cerium lead aluminum oxide CePbAl₂O₆ (R32) by GGA-PBE → direction-averaged hole mass mh (harmonic mean) 1.687 mₑ
gallium aluminum arsenide Ga₂AlAs₃ (Cm), -1.5% [100] uniaxial strain, lateral dimensions fixed by PW91 → direction-averaged hole mass mh (harmonic mean) 0.106 mₑ
TaNbV2O10 (Pm) by r²SCAN → direction-averaged hole mass mh (harmonic mean) 3.839 mₑ
magnesium cadmium zinc oxide Mg₂CdZnO₄ (P4/mmm) by r²SCAN → direction-averaged hole mass mh (harmonic mean) 0.676 mₑ, G_Hill 85.78 GPa, Hill Young's modulus EH 219.3 GPa, C11 260.0 GPa, C12 119.3 GPa
magnesium zinc oxide MgZn₂O₃ (C2/m), ε_biax = +1.5% in the (001) plane by GGA-PBEsol (remark: doubtful) → direction-averaged hole mass mh (harmonic mean) 1.700 mₑ
niobium oxytrichloride (NbOCl₃) (P4₂/mnm), at a pressure of 3 GPa by rev-vdW-DF2 → direction-averaged hole mass mh (harmonic mean) 1.266 mₑ
NaAg2PS4 (P-421m) by r²SCAN (remark: doubtful) → direction-averaged hole mass mh (harmonic mean) 1.260 mₑ
lithium copper bromide Li₂CuBr₃ (P3̄m1) by GGA-PBEsol (remark: doubtful) → direction-averaged hole mass mh (harmonic mean) 1.527 mₑ
SiTeO₄ (Cmmm) by GGA-PBEsol (remark: doubtful: the gap is so narrow that the bands may be inverted) → direction-averaged hole mass mh (harmonic mean) 0.487 mₑ
ordered Mo₀.₅W₀.₅Te₂ (C2/m), -1.5% [010] uniaxial strain by rVV10 (remark: doubtful) → direction-averaged hole mass mh (harmonic mean) 0.638 mₑ
ordered GeS₀.₅Se₀.₅ (Pmn2₁) by DFT-LDA → direction-averaged hole mass mh (harmonic mean) 0.365 mₑ, G_Hill 30.86 GPa, Hill Young's modulus EH 76.17 GPa, polycrystalline Poisson's ratio ν (Hill average) 0.234
Cu3VO4 (I-42m) by r²SCAN+SOC → direction-averaged hole mass mh (harmonic mean) 1.860 mₑ
ordered Cd₀.₂Zn₀.₈Te (I4̄m2), +1% [001] uniaxial strain, lateral dimensions fixed by GGA-PBE → direction-averaged hole mass mh (harmonic mean) 0.189 mₑ
CsLiTaNbO₆ (R3m) by DFT-LDA → direction-averaged hole mass mh (harmonic mean) 1.623 mₑ
LuNbO4 (P21) by GGA-PBE (remark: doubtful) → direction-averaged hole mass mh (harmonic mean) 1.910 mₑ
calcium strontium titanium oxide Ca₂SrTi₃O₉ (Amm2) by r²SCAN → direction-averaged hole mass mh (harmonic mean) 1.218 mₑ
MoSSe (Cm), ε_biax = +1% in the (100) plane by vdW-DF2 → direction-averaged hole mass mh (harmonic mean) 0.795 mₑ
SnPtS4 (P2/m) by r²SCAN → direction-averaged hole mass mh (harmonic mean) 0.510 mₑ
ordered ZnSe₀.₅Te₀.₅ (P3m1) by GGA-PBE → direction-averaged hole mass mh (harmonic mean) 0.204 mₑ
Ge₂SbScTe₅ (P3m1) by rev-vdW-DF2 → direction-averaged hole mass mh (harmonic mean) 0.128 mₑ
barium lead titanium oxide BaPbTi₂O₆ (P4/mmm) by GGA-PBEsol (remark: doubtful) → direction-averaged hole mass mh (harmonic mean) 0.837 mₑ
CsPbBr₂I (Amm2), +3% [100] uniaxial strain by GGA-PBEsol → direction-averaged hole mass mh (harmonic mean) 0.178 mₑ, energy relative to the unstrained structure 3.921 meV per atom, uniaxial stress (+ tensile, − compressive) 0.971 GPa
YScBN₃ (Imm2) by WC (remark: doubtful) → direction-averaged hole mass mh (harmonic mean) 0.686 mₑ
indium aluminum antimonide InAl₂Sb₃ (P3m1), at a pressure of 1.5 GPa by PBEsol+SOC → direction-averaged hole mass mh (harmonic mean) 0.094 mₑ
TaNbO5 (P2/m), +0.75% biaxial strain in the (001) plane by GGA-PBEsol (remark: doubtful) → direction-averaged hole mass mh (harmonic mean) 2.054 mₑ
BaSnF6 (R-3), -0.75% biaxial strain in the (0001) plane by mBJ (remark: doubtful) → direction-averaged hole mass mh (harmonic mean) 9.335 mₑ
cubic barium titanate (Pm3̄m), ε_biax = +2% in the (001) plane by GGA-PBE (remark: doubtful) → direction-averaged hole mass mh (harmonic mean) 1.218 mₑ
InGaN2 (P3m1), +1% uniaxial strain along [0001] by revPBE (remark: doubtful: the gap is so narrow that the bands may be inverted) → direction-averaged hole mass mh (harmonic mean) 0.155 mₑ
barium tin titanium oxide Ba₂SnTiO₆ (Fm3̄m), -3% [110] uniaxial strain by GGA-PBE (remark: doubtful) → direction-averaged hole mass mh (harmonic mean) 1.109 mₑ
barium aluminum hafnium oxide BaAl₂HfO₆ (P4/mmm), at a pressure of 2.5 GPa by optB86b-vdW (remark: doubtful) → direction-averaged hole mass mh (harmonic mean) 1.899 mₑ
strontium lead titanium oxide SrPbTi₂O₆ (Amm2), ε_biax = -3% in the (001) plane by GGA-PBE (remark: doubtful) → direction-averaged hole mass mh (harmonic mean) 1.387 mₑ
lead hafnium tin oxide Pb₂HfSnO₆ (P4/mmm) by revPBE → direction-averaged hole mass mh (harmonic mean) 1.742 mₑ